Computed values

The (100) surface of Sc5SnTe5 (space group C2/m) (12.2 Å film) was studied in r2SCAN, where its density of states within about 0.2 eV of the Fermi level equals 0.417 states/eV per atom.
Phosphorus on the selenium site in Ga2SeTe2 (space group No. 9) (1/6 substitution) was studied in TM, where its net spin moment of the cell equals 1 μB and its largest spin moment on one atom equals 0.328 μB.
Within MS-PBEl, RuTiSrBaO6 (space group No. 216) is found to have a volume of 13 Å³/atom.
CdCaPH (space group No. 186) was studied in PBEsol, where its bulk modulus equals 56 GPa.